DFT results

## monoclinic gallium oxide, Y_Ga, 4i site, CN = 6 (O), mean d = 2.00 Å
DD-RSH-CAM results
remark: this charge state isn't settled
dNN(Y–O) at q = +2: 2.10 Å
off-center displacement of Y (charge state +2): 0.40 Å
dNN(Y–O) at q = +1: 2.13 Å
off-center displacement of Y (charge state +1): 0.15 Å
dNN(Y–O) at q = 0: 2.14 Å
off-center displacement of Y (charge state 0): 0.12 Å

## rutile germanium dioxide, Y_Ge
HSE results
remark: this charge state isn't settled
dNN(Y–O) at q = 0: 2.04 Å
off-center displacement of Y (charge state 0): 0.30 Å
dNN(Y–O) at q = -1: 2.09 Å
off-center displacement of Y (charge state -1): 0.16 Å

## cubic perovskite strontium titanate, Y_Ti
HSE results
dNN(Y–O) at q = 0: 2.13 Å
off-center displacement of Y (charge state 0): 0.06 Å
dNN(Y–O) at q = -1: 2.14 Å
off-center displacement of Y (charge state -1): 0.01 Å

## ceria (CeO₂) in Fm3̄m, Y_Ce
r²SCAN results
dNN(Y–O) at q = +2: 2.20 Å
off-center displacement of Y (charge state +2): 0.36 Å

## Pb2ZrTiO6 in R3m, Y on Zr's site
DD-RSH-CAM results
remark: this charge state isn't settled
dNN(Y–O) at q = +3: 2.16 Å
off-center displacement of Y (charge state +3): 0.19 Å
dNN(Y–O) at q = -1: 2.13 Å
off-center displacement of Y (charge state -1): 0.15 Å

## cuprite cuprous oxide, Y_Cu
HSE results
dNN(Y–O) at q = +2: 2.14 Å
off-center displacement of Y (charge state +2): 1.12 Å
dNN(Y–O) at q = +1: 2.15 Å
off-center displacement of Y (charge state +1): 1.06 Å

## cubic indium oxide, Y_In, Wyckoff 24d, CN = 6 (O), d_avg = 2.19 Å
r²SCAN results
dNN(Y–O) at q = 0: 2.20 Å
off-center displacement of Y (charge state 0): 0.00 Å

## low quartz (silica), Y_Si
r²SCAN results
dNN(Y–O) at q = +1: 2.01 Å
off-center displacement of Y (charge state +1): 1.57 Å
dNN(Y–O) at q = 0: 2.03 Å
off-center displacement of Y (charge state 0): 1.18 Å
dNN(Y–O) at q = -1: 2.07 Å
off-center displacement of Y (charge state -1): 0.25 Å

## HfSiO₄ (hafnium silicate) in I4₁/amd, Y_Hf
HSE results
dNN(Y–O) at q = +1: 2.13 Å
off-center displacement of Y (charge state +1): 0.21 Å
dNN(Y–O) at q = -1: 2.21 Å
off-center displacement of Y (charge state -1): 0.00 Å

## sinoite (disilicon dinitride oxide), Y_Si
r²SCAN results
dNN(Y–O) at q = +3: 2.09 Å
off-center displacement of Y (charge state +3): 2.48 Å
dNN(Y–O) at q = 0: 2.04 Å
off-center displacement of Y (charge state 0): 0.88 Å
dNN(Y–O) at q = -1: 2.05 Å
off-center displacement of Y (charge state -1): 0.40 Å

## WO₃ (tungsten trioxide) in P2₁/c, Y_W
DD-RSH-CAM results
remark: this charge state isn't settled
dNN(Y–O) at q = -1: 2.10 Å
off-center displacement of Y (charge state -1): 0.18 Å
dNN(Y–O) at q = -3: 2.11 Å
off-center displacement of Y (charge state -3): 0.10 Å

## ferroelectric orthorhombic zirconia, Y_Zr
DD-RSH-CAM results
dNN(Y–O) at q = +1: 2.11 Å
off-center displacement of Y (charge state +1): 0.25 Å
dNN(Y–O) at q = -1: 2.16 Å
off-center displacement of Y (charge state -1): 0.05 Å

## ferroelectric LiNbO3 in R3c, Y on Nb's site
r²SCAN results
dNN(Y–O) at q = -2: 2.14 Å
off-center displacement of Y (charge state -2): 0.01 Å

## tetragonal tin monoxide, Y_Sn
r²SCAN+rVV10 results
dNN(Y–O) at q = +1: 2.22 Å
off-center displacement of Y (charge state +1): 0.03 Å

## ordered Hf₀.₅Zr₀.₅O₂ in Cmmm, Y_Hf
DD-RSH-CAM results
dNN(Y–O) at q = +1: 2.11 Å
off-center displacement of Y (charge state +1): 0.38 Å
dNN(Y–O) at q = 0: 2.16 Å
off-center displacement of Y (charge state 0): 0.15 Å
dNN(Y–O) at q = -1: 2.21 Å
off-center displacement of Y (charge state -1): 0.01 Å

## rutile tin dioxide in P4₂/mnm, Y_Sn
r²SCAN results
dNN(Y–O) at q = 0: 2.13 Å
off-center displacement of Y (charge state 0): 0.15 Å
dNN(Y–O) at q = -1: 2.18 Å
off-center displacement of Y (charge state -1): 0.00 Å

## ZrSiO₄ (zirconium silicate) in I4₁/amd, Y_Zr
r²SCAN results
dNN(Y–O) at q = 0: 2.16 Å
off-center displacement of Y (charge state 0): 0.09 Å

## antiferroelectric lead zirconate, Y_Zr
DD-RSH-CAM results
remark: this charge state isn't settled
dNN(Y–O) at q = +1: 2.18 Å
off-center displacement of Y (charge state +1): 0.05 Å
dNN(Y–O) at q = -1: 2.14 Å
off-center displacement of Y (charge state -1): 0.03 Å

## alpha-alumina, Y_Al
DD-RSH-CAM results
dNN(Y–O) at q = -2: 2.11 Å
off-center displacement of Y (charge state -2): 0.24 Å

## Zn2SnO4 in P4122, Y on Zn's site, on the 4c site with 4 O neighbours at a mean 1.99 Å
HSE results
dNN(Y–O) at q = +1: 2.10 Å
off-center displacement of Y (charge state +1): 0.02 Å